First-principles data

| crystal | symmetry | system | functional | me* [m0] |
|---|---|---|---|---|
| titanium orthosilicate (TiSiO4) | Cmmm | - | mBJ | 1.11 |
| ScB4Al3N8 | Pm | - | LDA | 1.32 |
| TiGeO4 | Pmn21 | - | MS2 | 0.56 |
| CdZn2Se3 | P3m1 | - | GGA-PBE | 0.08 |
| Sc2In3GaN6 | Cm | - | GGA-PBEsol | 0.19 |
| Hf2TiSiO8 | I-4m2 | +1.2% shear strain between [110] and [001] | LAK | 1.80 |
| ordered SnS1.25Se0.75 | P3m1 | - | PBE+D3(BJ) | 0.33 |
| zinc silicon nitride (ZnSiN2) | R3m | - | GGA-PBEsol | 0.22 |
| Ba3HfTi2O9 | Cmmm | - | GGA-PBEsol | 0.63 |
| NaAs | P212121 | at 3 GPa | TPSS | 0.29 |
| ordered Sn0.25Ge0.25Si0.5O2 | Pmmm | +1% biaxial strain in the (001) plane | GGA-PBEsol | 0.29 |
| ordered K0.5Li0.5TaO3 | Cmmm | - | r²SCAN | 0.42 |
| YScAl2N4 | Pmm2 | -0.75% biaxial strain in the (100) plane | GGA-PBEsol | 0.34 |
| H-lanthanum borate | P21/m | -2% uniaxial strain along [001] | GGA-PBE | 2.79 |
| ordered SrTi0.5Zr0.5O3 | P4/mmm | on the lattice of Ca2TiZrO6 | r2SCAN+rVV10 | 0.62 |
| magnesium metasilicate (MgSiO3) | Imm2 | started as Imm2 | MS2 | 0.37 |